Simulation summary

## Ti-terminated rock-salt TiN(111) / C54 TiSi2(001) junction, stack given bottom-up, 7 surface cells matched to 3, strains of up to 2.3%, close-packed rows twisted 18° from one crystal to the next, shortest axis a, longest axis c
r2SCAN results
remark: an idealized interface
net Bader charge per area of the lower TiN: 4.9 e/nm²
net Bader charge per area of the upper TiSi2: -4.9 e/nm²

## the rock-salt TiN(001) / bcc W(110) junction, listed from the bottom up, matched at 12:15 surface cells, strained by up to 1.7%, each crystal's close-packed rows turned from the last one's by 8°
r2SCAN results
remark: an idealized interface
net Bader charge per area of the lower TiN: -1.0 e/nm²
net Bader charge per area of the upper W: 1.0 e/nm²

## N-terminated rock-salt TiN(111) / CsCl-type RuAl(110) junction, listed bottom to top, common cell with 10:6 surface unit cells, peak strain 1.2%, successive crystals' close-packed directions rotated 19°
r2SCAN results
remark: an idealized interface
net Bader charge per area of the lower TiN: -7.8 e/nm²
net Bader charge per area of the upper RuAl: 7.8 e/nm²

## the N-terminated rock-salt TiN(111) / C11b MoSi2(110) junction, listed from the bottom up, matched at 7:3 surface cells, strained by up to 0.6%, each crystal's close-packed rows turned from the last one's by 19°
r2SCAN results
remark: an idealized interface
net Bader charge per area of the lower TiN: -10.7 e/nm²
net Bader charge per area of the upper MoSi2: 10.7 e/nm²